hybrid DFT (HSE06) predicts that a BiAs$_{3}$Se$_{6}$(100) slab (P2$_{1}$/m) (21.9 Å thick film) has an ionization energy of 5.51 eV.
BEEF-vdW predicts that a neutral H vacancy (1-fold site) in PtSr$_{2}$H$_{4}$ (I4/mmm) (supercell of 35 atoms) has a theoretical widest gap near the Fermi level of 0.703 eV and a theoretical gap between filled and empty levels of 0.703 eV.
DFT (r2SCAN) gives a SnPbO$_{3}$(100) slab (C2/m) (12.6 Å thick film) a mean distance to the nearest neighbour of 2.107 Å, a distance between the film's outermost nuclei of 10.85 Å and a shortest distance between two atoms of 2.000 Å.
vdW-DF-cx gives Sb replacing Se (site 2 of 5) in Cd$_{8}$S$_{3}$Se$_{5}$ (P3m1) (1 of 15 replaced) (remark: doubtful: the moment doesn't fit the electron count, so bands are partly filled on this k-mesh) a net spin moment of the cell of 0.556 μB and a largest spin moment on one atom of 0.118 μB.
hybrid DFT (HSE06) predicts that a neutral Nb vacancy in AgNbHf$_{2}$ (P4/mmm) (supercell of 32 atoms) has a density of states within about 0.4 eV of the Fermi level of 0.827 states/eV per atom.
DFT (PBEsol) predicts that a (010) film of AgInTiS3 (about 8 Å thick (on the ordered crystal's own axes), with Tl for the outermost In) has a mean distance to the nearest neighbour of 2.473 Å, a height between the outermost atoms of 6.242 Å and a distance from a replaced site to the nearest atom of the rest of the film of 2.897 Å.
DFT (r2SCAN) predicts that the (100) surface of ScCoBN (P4/nmm) (8.2 Å film) has a surface energy of 2.59 J/m².
hybrid DFT (HSE06) predicts that the (110) surface of Rh3Ni (Pmmm) (8.6 Å film) has a theoretical band gap of 0.00 eV.
DFT (LDA) gives a neutral Bi-on-Ca antisite defect (site 2 of 2) in BiCa$_{8}$Sb$_{5}$ (I-4) (supercell size: 28 atoms, reference: pure elements) (remark: doubtful: it includes the strain energy of another functional's geometry) a formation energy of 1.80 eV.
DFT (r2SCAN) gives PdPt$_{6}$Ru (P4/mmm) a density of states within about 0.4 eV of the Fermi level of 1.363 states/eV per atom.
hybrid DFT (HSE06) predicts that In$_{3}$Sc$_{2}$Y$_{2}$N$_{7}$ (C2/m) has a theoretical widest gap near the Fermi level of 1.546 eV and a theoretical gap between filled and empty levels of 1.546 eV.
DFT (PBEsol) predicts that a Pd$_{2}$NpGe$_{2}$(100) slab (I4/mmm) (8.2 Å thick film) has a work function of 4.07 eV.